Simulation summary

- O2 on unpassivated ZrN(100), molecular adsorption, coverage 0.73 nm⁻²: r2SCAN+rVV10 (remark: the program warned about an electronic state) d_min(O_ads-Zr_surf) 2.04 Å, largest O-O bond length change upon adsorption 0.227 Å